* adsorbate-free Pd(111), I atom (bonded to 3 Pd of the surface; one of 2 alike) of reacted SiH2I2 (split into SiH (on Pd), H (on Pd) and 2 × I (on Pd)), adsorbate coverage of 0.95 per nm²: r2SCAN+rVV10 (remark: other products may be lower) shortest bond length I-Pd (to the surface) 2.65 Å, longest bond length I-Pd (to the surface) 2.68 Å, height above the adsorbate-free surface's top heavy atom 2.1 Å